{"compound": "aqueous half-reaction [GeCl(OH)3] + 2 e⁻ ⇌ [GeOCl(OH)]²⁻ + H2O", "method": "PBE0-D3(BJ)/SMD//B3LYP-D4 with no outer waters and a literature proton hydration energy", "remark": "the same calculation in ωB97M-V/SMD missed its lab check; the method's mean absolute error on like measurements is 0.38 V", "E° vs SHE [V]": -1.09}
{"compound": "aqueous half-reaction [CuF4(H2O)2]⁻ + e⁻ ⇌ [CuF4]²⁻ + 2 H2O", "method": "r²SCAN-D4/SMD//B3LYP-D4 with no outer waters and a literature proton hydration energy", "remark": "the same calculation in ωB97M-V/SMD missed its lab check; the method's mean absolute error on like measurements is 0.26 V", "E° vs SHE [V]": 1.25}
{"compound": "aqueous redox couple [SbOF3(OH)2]²⁻/[SbF3(OH)2]²⁻, written as [SbOF3(OH)2]²⁻ + 2 H⁺ + 2 e⁻ ⇌ [SbF3(OH)2]²⁻ + H2O", "method": "ωB97M-V/SMD//B3LYP-D4 with 12 explicit outer waters plus a DLPNO-CCSD(T) correction found without them", "remark": "the method's mean absolute error on like measurements is 0.08 V; a structure keeps a stray imaginary mode", "E° vs SHE [V]": 0.46}
{"compound": "aqueous half-reaction [Cu(NH3)4(H2O)]³⁺ + H2O + e⁻ ⇌ [Cu(NH3)4(H2O)2]²⁺", "method": "r²SCAN-D4/SMD//B3LYP-D4 with no outer waters and a literature proton hydration energy", "remark": "the same calculation in ωB97M-V/SMD missed its lab check; the method's mean absolute error on like measurements is 0.26 V", "E° vs SHE [V]": 1.78}
{"compound": "redox couple [TiF3(OH)(H2O)2] + H⁺ + e⁻ ⇌ [TiF3(H2O)3] (aq)", "method": "PBE0-D3(BJ)/SMD//B3LYP-D4 with 12 explicit outer waters", "remark": "the method's mean absolute error on like measurements is 0.19 V", "E° vs SHE [V]": 0.11}
{"compound": "the aqueous half-reaction [Sn(C6H5O7)(OH)2(H2O)]⁻ + 2 H⁺ + 2 e⁻ ⇌ [Sn(C6H5O7)(H2O)]⁻ + 2 H2O", "system": "ligand, in any protonation state: citrate", "method": "PBE0-D3(BJ)/SMD//B3LYP-D4 with 12 explicit outer waters", "remark": "the method's mean absolute error on like measurements is 0.19 V", "E° vs SHE [V]": 0.12}